Calculated properties

chalcopyrite CdGeAs2 [I-42d], +3.6% shear strain between [001] and [110] | r2SCAN | mean nearest-neighbor separation 2.487 Å | shortest Ge nearest-neighbour distance 2.430 Å | maximum distance from Ge to its first-shell neighbors 2.463 Å
hexagonal BaGaGe [P$\bar{6}$m2], in the BaAuGe lattice | r2SCAN | mean nearest-neighbor separation 2.905 Å | average of the 3 shortest interatomic distances from the Ga site 2.579 Å